Calculated properties

Formula & System & Functional & Remark & Result \\
\hline
CH3C(C)CCH2 adsorbed on Ru(0001) & - & rev-vdW-DF2 & this method missed its lab check & formation energy ΔE$_f$ with respect to gaseous CH$_4$ and H$_2$ 3.71 eV \\
atomic Mo adsorbed on Mo(321) & - & RPBE//rev-vdW-DF2 & the same calculation in rev-vdW-DF2 missed its lab check & formation energy relative to Mo(s) 0.50 eV \\
cyclo[C(CHC)CHCHCHCH]* on Ir(111) & - & r2SCAN+rVV10//rev-vdW-DF2 & the same calculation in rev-vdW-DF2 missed its lab check & formation energy ΔE$_f$ with respect to gaseous CH$_4$ and H$_2$ 6.76 eV \\
NH(ads) on Co(0001) & - & r2SCAN+rVV10//rev-vdW-DF2 & the same calculation in rev-vdW-DF2 missed its lab check & formation energy ΔE$_f$ with respect to gaseous NH$_3$ and H$_2$ -0.19 eV \\
CH3C(O)2N adsorbed on Cu(111) & - & optB88-vdW//rev-vdW-DF2 & the same calculation in rev-vdW-DF2 missed its lab check; some starts fell apart, so it may be short-lived & E$_f$ (vs. CH$_4$(g), NH$_3$(g), H$_2$O(g), H$_2$(g)) 4.52 eV \\
CH$_3$CH$_2$C adsorbed on C49 TiSi$_2$(021) with Si termination (a < c < b setting) & - & RPBE//rev-vdW-DF2 & the same calculation in rev-vdW-DF2 missed its lab check & formation energy ΔE$_f$ with respect to gaseous CH$_4$ and H$_2$ 2.87 eV \\
CH$_3$C(N)NCH(CH$_2$)CH$_2$ on Al/Co-terminated CoAl(110) & - & r2SCAN+rVV10//rev-vdW-DF2 & the same calculation in rev-vdW-DF2 missed its lab check; the slab's lower magnetic state isn't used & E$_f$ [CH$_4$(g)/NH$_3$(g)/H$_2$(g) reference] 4.46 eV \\
oxygen vacancy near the a-Al$_2$O$_3$/a-InGa$_3$Zn$_2$O$_8$ interface & interface 2, depth 1.2 Å into a-Al$_2$O$_3$, first shell of 3 Al, Fermi energy at the a-InGa$_3$Zn$_2$O$_8$ VBM, molecular O$_2$ as reference & HISS & one site in one model; a nearby site is lower; a lower state of another sort isn't counted; not converged with the cell's size; a lower structure may be missing; not checked against measurements & ΔH$_f$ (q = +2) -3.09 eV \\
F_O defect in a-In-Ga-Zn-O with a cation ratio of In:Ga:Zn = 1:3:6 & O site originally coordinated by Ga (1.87 Å) and three Zn (1.97, 2.05, 2.05 Å), E$_F$ at the CBM, referenced to ½F$_2$ and ½O$_2$ & DFT-r2SCAN & a learned potential made the glass; not checked against measurements; one site in one model; in a larger cell the conduction band may take its electrons; the ion has left its site, so it's more like an interstitial near a neutral vacancy; includes a lasting rearrangement of the glass & charged-state formation energy (q = -1) 1.01 eV \\
an O vacancy near the interface of amorphous SiO2 on amorphous InGaZnO4 & 6.3 Å into the amorphous InGaZnO4 from interface 2, at a site bonded to 2 In + 2 Zn, Fermi level at the VBM of amorphous InGaZnO4, against O2 molecules & DFT-HSE06 & one site in one model; not converged with the cell's size; not checked against measurements & ΔH$_f$ (q = 0) 3.73 eV \\
CNC(CH₃)NC adsorbate on Rh(111) & - & RPBE//rev-vdW-DF2 & the same calculation in rev-vdW-DF2 missed its lab check & E$_f$ [CH$_4$(g)/NH$_3$(g)/H$_2$(g) reference] 6.29 eV \\
adsorbed CHNH on the silicon-terminated (210) surface of TiSi (indexed with b < c < a) & - & r2SCAN+rVV10//rev-vdW-DF2 & the same calculation in rev-vdW-DF2 missed its lab check & E$_f$ [CH$_4$(g)/NH$_3$(g)/H$_2$(g) reference] 1.33 eV \\